Computed values

1. rutile TiO2 with 4 Sb for Ti and 1 Ti vacancy in 16 formula units, lowest arrangement found, stress-free, space group C2/m, the ideal rutile cell's axes a ≤ b: r2SCAN+rVV10 (remark: this method missed its lab check; the rutile cell can't hold a distortion that may lower it; undoped rutile TiO2 comes out much too soft) soft-mode frequency along a 66 cm-1, soft-mode frequency along b 66 cm-1, soft-mode frequency along c 120 cm-1, soft-mode share of the ionic permittivity along a 0.52, soft-mode share of the ionic permittivity along b 0.48, soft-mode share of the ionic permittivity along c 0.21
2. perovskite SrTiO3 with 1 Sr replaced by Ba and 1 Ti by Zr in a supercell of 8 formula units, one quasi-random cell, stress-free, space group R3, pseudocubic axes a ≤ b ≤ c: r2SCAN+rVV10 (remark: this method missed its lab check; the cell is polar, so this may be a frozen ferroelectric's response; omits the quantum motion that keeps real SrTiO3 non-polar) soft-mode frequency along a 137 cm-1, soft-mode frequency along b 137 cm-1, soft-mode frequency along c 137 cm-1, soft-mode share of the ionic permittivity along a 0.26, soft-mode share of the ionic permittivity along b 0.26, soft-mode share of the ionic permittivity along c 0.26
3. rutile TiO2 with 1 Lu for Ti and 1 interstitial H in 16 formula units, lowest arrangement found, stress-free, space group P1, the ideal rutile cell's axes a ≤ b: r2SCAN+rVV10 (remark: this method missed its lab check; the rutile cell can't hold a distortion that may lower it; the cell is polar, so this may be a frozen ferroelectric's response; undoped rutile TiO2 comes out much too soft) soft-mode frequency along a 51 cm-1, soft-mode frequency along b 59 cm-1, soft-mode frequency along c 51 cm-1, soft-mode share of the ionic permittivity along a 0.13, soft-mode share of the ionic permittivity along b 0.25, soft-mode share of the ionic permittivity along c 0.15
4. perovskite CaTiO3 with 1 In for Ti and 1 F for O in 8 formula units, lowest arrangement found, stress-free, space group P1, pseudocubic axes a ≤ b ≤ c: r2SCAN+rVV10 (remark: this method missed its lab check; functionals disagree on how polar it is; the cell is polar, so this may be a frozen ferroelectric's response) soft-mode frequency along a 91 cm-1, soft-mode frequency along b 86 cm-1, soft-mode frequency along c 91 cm-1, soft-mode share of the ionic permittivity along a 0.45, soft-mode share of the ionic permittivity along b 0.18, soft-mode share of the ionic permittivity along c 0.18